First-principles data

Formula	Symmetry	Method	Density of states within about 0.4 eV of the Fermi level [states/eV per atom]
AlCTiW	P6₃mc	PBEsol	0.407